Calculated properties

In-deficient site (V_In) with added H close to the a-HfO2/a-In2O3 interface, 0.8 Å into the amorphous In2O3 from interface 1; r²SCAN (remark: one site in one model; not checked against measurements); E_B, positive when bound, relative to interstitial H 4.9 Å deep in amorphous In2O3, E_F at the centre of the amorphous In2O3 gap: 0.26 eV; energy to release H to an interstitial site 4.9 Å into amorphous In2O3, Fermi level at the CBM of amorphous In2O3: 0.39 eV